Crystal & Space group & Case & Theory & Remark & Result \\
\hline
process HF + Ge(GeH3)(OGeH3)3 → GeF(OGeH3)3 + GeH4 in the aqueous phase & - & solutes in molecular (undissociated) form, 1 M in pure water, implicit solvation only & ωB97M-V/SMD//B3LYP-D4 & checked against only a few measurements; the continuum hydrates HF too weakly & Gibbs free energy change for the reaction at 25 °C -38.7 kJ mol⁻¹; electronic energy change of the reaction -24.6 kJ mol⁻¹ \\
α-cristobalite SiO2(101) with 4.9 single silanols per nm² & - & band of the bend of OH bonded to Ga and Hf (mixed with the Hf-O stretch of O bonded to Ga and Hf; Hf-O stretch of OH bonded to Hf; one mode per cell) at the reacting site after the step Hf-O-H* + GaMe3 → Hf-O-GaMe2* + CH4 (earlier: HfCl4 binds at O-H and loses Cl as HCl, then H2O replaces the grafted group's Cl with OH, releasing HCl (three times)), 1.6 nm² cell & r2SCAN+rVV10 & the product may have lower forms & contribution of the assigned motion to the band 37 % \\
bare WC(0001), ending in W & - & ordered monolayer of the thiol C8H18S (R-SH → RS* + ½ H2, R = octyl), 3.9 molecules per nm², 2 per cell & rev-vdW-DF2 & - & number of gauche defects in the tails 0 per cell; ⟨N_bonds⟩ (molecule–surface) 3 per molecule; mean d(S_mol–W_surf) 2.51 Å \\
HfO2 & Pca2_1, no. 29 & pair made of Sc on the Hf site and Ta on the Hf site (Sc_Hf–Ta_Hf), charge +1, spin 1/2, about C1 symmetry, nucleus: O with 3 Hf at 2.04 to 2.15 Å, 2.75 Å from the atom with the most spin & r2SCAN on HSE06 geometries & the electron may be partly the host's own & ¹⁷O quadrupole coupling constant 2.19 MHz; site spin magnetisation (Voronoi-cell integration) 0.028 electrons \\
gaseous Co(acac)(C2H4) & - & name: (acetylacetonato)(ethylene)cobalt & binary-encounter-Bethe (BEB) theory on Hartree-Fock orbitals with an ωB97M-V threshold & not checked against measurements & total electron-impact ionization cross section at 50 eV 18.8 Å²; total electron-impact ionization cross section at 70 eV 20.8 Å²; total electron-impact ionization cross section at 100 eV 21.1 Å²; total electron-impact ionization cross section at 200 eV 17.9 Å²; total electron-impact ionization cross section at 500 eV 11.2 Å²; total electron-impact ionization cross section at 1000 eV 6.94 Å² \\
TS1 structure on the aqueous-phase pathway for Si–Ge scission of SiH2(GeH3)-GeH3 (a molecular model of SiGe) by the OH⁻ anion & - & 2 further explicit waters, etchant at 1 mol/L, associative path; at this point: Si-O forms & B3LYP-D4/C-PCM & - & distance between the central Si and the leaving Ge 2.381 Å; abs(ν_imag) 106 cm⁻¹; length of the forming Si–O bond 2.409 Å; ∠(incoming group···central atom–leaving group) 81 deg \\
the transition state in the aqueous cleavage of the Hf-N bond of HfF3-NHHf(OH)3 (a cluster model of the oxidised surface of a nitride of Hf) by water & - & 3 further explicit waters, in pure water, hydrolysis; at this point: Hf-N breaks & ωB97M-V/SMD//B3LYP-D4 & - & WBI(Hf–N_leaving) 0.05; IAO-derived charge of the hafnium center 1.88 e; leaving N atom charge (IAO) -0.97 e \\
the aqueous cleavage of the Ge-S bond of GeH2(OH)-SGeH3 (a cluster model of GeS2) by water & - & 3 further explicit waters, in pure water, an alternative to the lowest path found, associative path & ωB97M-V/C-PCM//B3LYP-D4 & this method missed its lab check; rough, as a constrained structure stands in for a saddle & ΔG‡ at 25 °C (maximum rise in G from the reactants or any prior minimum) 98.8 kJ mol⁻¹ \\